Task: estimate the rSCAN result for B2 iron monoaluminide.
Answer: net magnetization 0.4 Bohr magnetons per atom

Q: What does r2SCAN give for MnSnAl (space group P42/mmc) (remark: doubtful)?
A: The average volume per atom is 19 Å³ per atom.

Task: estimate the PBEsol+U result for tetragonal MnRb2Cl4Br2 (space group I4/mmm, #139) (remark: doubtful: the gap is so narrow that the bands may be crossed or inverted).
Answer: calculated energy gap 0.0 eV

Q: What does HSE06 give for cubic SbRh3 (space group Pm-3m, #221) (-2.4% biaxial strain in the (001) plane)?
A: The lowest zone-center optical phonon frequency (negative if imaginary) is 121.0 1/cm.

Q: What does evGW@r2SCAN give for monoclinic CaO2 (calcium peroxide) (space group C2/c, #15) (-1.5% biaxial strain in the (001) plane)?
A: The calculated lowest direct bandgap is 7.431 eV.

Q: What does PBEsol give for rhombohedral Al2In2Sc3N7 (space group R-3m, #166) (-1% biaxial strain in the (0001) plane)?
A: The lowest zone-center optical phonon frequency (negative if imaginary) is 75.52 1/cm.

Q: What does r2SCAN+D3(BJ) give for tetragonal Ca4Cl3FAt4 (space group I-42m, #121)?
A: The heat of formation is -2.4 eV/atom.

Task: estimate the r2SCAN result for orthorhombic Zn2Cs (space group Imma, #74) (on the lattice of CsHg2).
Answer: nearest-neighbor distance averaged over all atoms 2.963 angstrom and ⟨d_NN⟩ (Zn site, 4-fold coordination) 3.076 angstrom